Calculations on Mg at the coincidence interface of Ir(111) with Ti-terminated TiN(111) (one solute atom per 1.02 nm², matched at 16:13 surface cells, rotated by 13.9°, TiN strained by 0.8% and 0.8%) with DFT-r2SCAN (remark: not checked against measurements; an idealized interface, with no sites tried inside the TiN; the conductor would break within itself first) yield an E_seg^FS, solute from a bulk substitutional site in Ir to the TiN fracture surface (negative = binding) of 0.57 eV. With DFT-r2SCAN, we obtain for Mn at the coincidence interface of Ir(111) with Ta-terminated WC-type TaN(0001) (one solute atom per 1.02 nm², matched at 16:13 surface cells, rotated by 13.9°, TaN strained by 2.7% and 2.7%) (remark: not checked against measurements; an idealized interface, with no sites tried inside the TaN; the host has moments that may be an artifact; the conductor would break within itself first) a free-surface segregation energy of a solute from a substitutional site in bulk Ir to the Ir fracture surface (negative if bound) of -0.27 eV. Calculations on Mn segregated to the coincidence interface between Ir(111) and Ti(0001) (solute coverage 1 atom per 1.02 nm², 16:13 coincidence cell, 13.9° rotation, Ti strained 2.7% and 2.7%) with DFT-r2SCAN (remark: not checked against measurements; an idealized interface, with no sites tried inside the Ti; the interface's composition is only metastable; a lower structure may exist; the conductor would break within itself first) yield a free-surface segregation energy of a solute from a substitutional site in bulk Ir to the Ir fracture surface (negative if bound) of -0.28 eV. With DFT-r2SCAN, we obtain for molybdenum at the Σ9 (221)[1-10] symmetric tilt grain boundary in fcc iridium (one impurity atom per 0.89 nm²) (remark: not checked against measurements) a segregation energy to the free surface, referenced to a substitutional solute in bulk Ir, most favourable site on either fracture surface (negative favours segregation) of -0.41 eV.